Calculations on a surface In atom (bonded to 5 O, and to N of the adsorbate; 1.1 Å below the adsorbate-free surface's top heavy atom; one of 2 alike) beside the adsorbed product of the step O-H* + Sn(NMe2)4 → O-Sn(NMe2)3* + HNMe2 on hydroxylated bixbyite In2O3(111), with 3.4 bridging OH per nm² (coverage 0.56 per nm²) with PBEsol ΔSCF on r2SCAN+rVV10 geometries (remark: its lab check passed, but had no case like this; its calibration, in a metal, may not carry over; the product may have lower forms) yield an In 3d5/2 binding energy (referenced to the vacuum level of the adsorbate-free surface, calibrated to one measured line) of 448.10 eV.